Computed values

## Ga1 Sb1 (P4_2/mnm, #136), 121Sb nuclear gamma resonance (NGR) spectrum
r2SCAN+rVV10 results
Sb Mössbauer isomer shift with respect to InSb: 0.63 mm/s
antimony nuclear quadrupole coupling e²Qq: -0.65 mm/s
EFG tensor eigenvalue Vzz for Sb: 1.49 ×10²¹ V/m²
asymmetry parameter of the electric field gradient at Sb: 0.05

## MnSbSe2I (C2/m), 121Sb Mössbauer spectrum
r2SCAN+rVV10 results
Sb Mössbauer isomer shift with respect to InSb: -5.96 mm/s
antimony nuclear quadrupole coupling e²Qq: 8.19 mm/s
EFG tensor eigenvalue Vzz for Sb: -18.7 ×10²¹ V/m²
asymmetry parameter of the electric field gradient at Sb: 0.04

## Cd1 Cl12 Cs4 Sb2 (R-3m, #166), 121Sb nuclear gamma resonance (NGR) spectrum
r2SCAN+rVV10 results
Sb Mössbauer isomer shift with respect to InSb: -9.42 mm/s
antimony nuclear quadrupole coupling e²Qq: 3.31 mm/s
EFG tensor eigenvalue Vzz for Sb: -7.56 ×10²¹ V/m²
asymmetry parameter of the electric field gradient at Sb: 0.00

## Cs8 S1 Sb2 (Immm, #71), 121Sb nuclear gamma resonance (NGR) spectrum
r2SCAN+rVV10 results
Sb Mössbauer isomer shift with respect to InSb: 0.89 mm/s
antimony nuclear quadrupole coupling e²Qq: 2.25 mm/s
EFG tensor eigenvalue Vzz for Sb: -5.13 ×10²¹ V/m²
asymmetry parameter of the electric field gradient at Sb: 0.89

## Cs1 Ir1 Rh1 Sb2 (I-4m2, #119), 121Sb nuclear gamma resonance (NGR) spectrum
r2SCAN+rVV10 results
Sb Mössbauer isomer shift with respect to InSb: 0.63 mm/s
antimony nuclear quadrupole coupling e²Qq: 4.25 mm/s
EFG tensor eigenvalue Vzz for Sb: -9.70 ×10²¹ V/m²
asymmetry parameter of the electric field gradient at Sb: 0.10

## F8 Mg1 Sb2 (C2/m, #12), 121Sb nuclear gamma resonance (NGR) spectrum
r2SCAN+rVV10 results
Sb Mössbauer isomer shift with respect to InSb: -8.86 mm/s
antimony nuclear quadrupole coupling e²Qq: -11.10 mm/s
EFG tensor eigenvalue Vzz for Sb: 25.3 ×10²¹ V/m²
asymmetry parameter of the electric field gradient at Sb: 0.78

## Ba2 S1 Sb2 Sr2 (I4/mmm, #139), 121Sb nuclear gamma resonance (NGR) spectrum
r2SCAN+rVV10 results
Sb Mössbauer isomer shift with respect to InSb: 1.18 mm/s
antimony nuclear quadrupole coupling e²Qq: 4.18 mm/s
EFG tensor eigenvalue Vzz for Sb: -9.53 ×10²¹ V/m²
asymmetry parameter of the electric field gradient at Sb: 0.00

## C2 Ga1 Sb1 Ti4 (P-6m2, #187), 121Sb nuclear gamma resonance (NGR) spectrum
DFT-r2SCAN results
Sb Mössbauer isomer shift with respect to InSb: -0.19 mm/s
antimony nuclear quadrupole coupling e²Qq: 11.69 mm/s
EFG tensor eigenvalue Vzz for Sb: -26.7 ×10²¹ V/m²
asymmetry parameter of the electric field gradient at Sb: 0.00

## Pr1 Pt1 Sb1 (P6_3mc, #186), 121Sb nuclear gamma resonance (NGR) spectrum
DFT-r2SCAN results
Sb Mössbauer isomer shift with respect to InSb: 2.02 mm/s
antimony nuclear quadrupole coupling e²Qq: 3.23 mm/s
EFG tensor eigenvalue Vzz for Sb: -7.36 ×10²¹ V/m²
asymmetry parameter of the electric field gradient at Sb: 0.00

## Au1 Sb2 (P-3m1, #164), 121Sb nuclear gamma resonance (NGR) spectrum
r2SCAN+rVV10 results
Sb Mössbauer isomer shift with respect to InSb: -2.09 mm/s
antimony nuclear quadrupole coupling e²Qq: -1.26 mm/s
EFG tensor eigenvalue Vzz for Sb: 2.88 ×10²¹ V/m²
asymmetry parameter of the electric field gradient at Sb: 0.00

## LiMnSb (P4/nmm), 121Sb Mössbauer spectrum
DFT-r2SCAN results
Sb Mössbauer isomer shift with respect to InSb: 1.81 mm/s
antimony nuclear quadrupole coupling e²Qq: 0.87 mm/s
EFG tensor eigenvalue Vzz for Sb: -1.99 ×10²¹ V/m²
asymmetry parameter of the electric field gradient at Sb: 0.00

## Ca2 O1 Ra2 Sb2 (I4/mmm, #139), 121Sb nuclear gamma resonance (NGR) spectrum
r2SCAN+rVV10 results
Sb Mössbauer isomer shift with respect to InSb: 1.49 mm/s
antimony nuclear quadrupole coupling e²Qq: -1.45 mm/s
EFG tensor eigenvalue Vzz for Sb: 3.30 ×10²¹ V/m²
asymmetry parameter of the electric field gradient at Sb: 0.00

## Ge1 La4 S2 Sb1 (P2/m, #10), 121Sb nuclear gamma resonance (NGR) spectrum
r2SCAN+rVV10 results
Sb Mössbauer isomer shift with respect to InSb: 1.10 mm/s
antimony nuclear quadrupole coupling e²Qq: -1.05 mm/s
EFG tensor eigenvalue Vzz for Sb: 2.39 ×10²¹ V/m²
asymmetry parameter of the electric field gradient at Sb: 0.80

## Lu1 O13 Pb4 Sb3 (R3m, #160), 121Sb nuclear gamma resonance (NGR) spectrum
DFT-r2SCAN results
Sb Mössbauer isomer shift with respect to InSb: 8.21 mm/s
antimony nuclear quadrupole coupling e²Qq: 5.81 mm/s
EFG tensor eigenvalue Vzz for Sb: -13.2 ×10²¹ V/m²
asymmetry parameter of the electric field gradient at Sb: 0.00

## Nb4AlSb2 (I4/mcm), 121Sb Mössbauer spectrum
DFT-r2SCAN results
Sb Mössbauer isomer shift with respect to InSb: 1.59 mm/s
antimony nuclear quadrupole coupling e²Qq: -3.02 mm/s
EFG tensor eigenvalue Vzz for Sb: 6.88 ×10²¹ V/m²
asymmetry parameter of the electric field gradient at Sb: 0.46

## hexagonal Li3Sb (P6_3/mmc, #194), 121Sb nuclear gamma resonance (NGR) spectrum
DFT-r2SCAN results
Sb Mössbauer isomer shift with respect to InSb: 2.03 mm/s
antimony nuclear quadrupole coupling e²Qq: -1.42 mm/s
EFG tensor eigenvalue Vzz for Sb: 3.24 ×10²¹ V/m²
asymmetry parameter of the electric field gradient at Sb: 0.00